First-principles data

Q: What does r²SCAN+rVV10, averaged at 300 K give for KLaSiS4 [P2_1, #4]?
A: The mean hole effective mass mh* is 0.90 m0.

Q: What does DFT (PBEsol) give for BaSi2B2O8 [P-3c1, #165]?
A: The crystal density is 3.62 g/cm^3.